## ordered WSe<sub>1.5</sub>Te<sub>0.5</sub> (space group Pmn2<sub>1</sub>)
HSE06 hybrid DFT results
computed lowest direct bandgap: 1.297 eV

## ordered HgSe<sub>0.75</sub>Te<sub>0.25</sub> (space group P3m1)
r2SCAN meta-GGA results
ΔH<sub>f</sub>: -0.22 eV atom⁻¹

## FeMnO<sub>3</sub> (space group R3c), 3 GPa
PBE+U results
density of states within about 0.2 eV of the Fermi energy: 0.383 states/eV per atom
degree of spin polarisation around E<sub>F</sub>: -27.58 %
max. atomic spin moment m<sub>s</sub>: 4.173 μ_B

## CaSb<sub>2</sub>Zn<sub>2</sub> (space group P-3m1), 2 GPa
SCAN results
remark: doubtful
density of states within about 0.2 eV of the Fermi energy: 0.032 states/eV per atom